crystal; symmetry; method; result
Y6CuAl2; P42/mnm; DFT (r2SCAN); (ρλ)_max (worst transport axis) 46.7 ×10⁻¹⁶ Ω m²
La2PtAg3; Pmm2; DFT (r2SCAN); (ρλ)_max (worst transport axis) 18.9 ×10⁻¹⁶ Ω m²
monoclinic K3Nb2AsSe11; Cc; r²SCAN+rVV10; "K 3p PDOS per atom integrated over occupied states 6.0; band center ε_3p − E_VBM of occupied K states -13.44 eV; Nb 4d PDOS per atom integrated over occupied states 4.0; As 4s PDOS per atom integrated over occupied states 1.8; band center ε_4s − E_VBM of occupied As states -10.51 eV; As 4p PDOS per atom integrated over occupied states 3.0"
monoclinic Ba3Sr2LaTe6; C2/m; r²SCAN+rVV10; N(EF) with SOC 0.24 per eV per atom
morinite (NaCa2Al2(PO4)2(OH)F4·2H2O); -; DFT (r2SCAN); "me* (3° from c*) 0.54 m₀; electron mass transverse to that direction 0.53 m₀"
orthorhombic CsLiPr2S4; Cmcm; r²SCAN+rVV10 shifted to the HSE06 gap; "refractive index n along [100] at λ = 589 nm 2.41; index of refraction along b at a wavelength of 589 nm 2.34; refractive index for 589 nm light polarised parallel to the c-axis 2.38"
monoclinic Y3Ni4Zn7; C2/m; DFT (r2SCAN); (ρλ)_max (worst transport axis) 24.6 ×10⁻¹⁶ Ω m²
orthorhombic La3MoO7; P2_12_12_1; r²SCAN+U; "stiffness matrix element C11 138 GPa; stiffness matrix element C12 59.6 GPa; stiffness matrix element C13 89.5 GPa; stiffness matrix element C22 225 GPa; stiffness matrix element C23 115 GPa; stiffness matrix element C33 225 GPa"
cubic MnCoRuZn; F-43m; DFT (r2SCAN); "CIELAB lightness 81; CIE a* 0.00; color parameter b* 2; colour coordinate C* (CIELAB) 2"
hexagonal KBiZn4O7; P6_3mc; r²SCAN shifted to the HSE06 gap; "refractive index for 589 nm light polarised normal to the c axis 2.27; refractive index for 589 nm light polarised parallel to the c-axis 2.43"
orthorhombic LaAgAs2; Fmm2; DFT (r2SCAN); "real part of the dielectric function at 633 nm 14; absorptive part ε2 of the complex permittivity for 633 nm light 12"
tetragonal Co4Pt3; I4/mmm; DFT (r2SCAN); "CIELAB lightness 87; CIE a* -1; color parameter b* 5; colour coordinate C* (CIELAB) 5"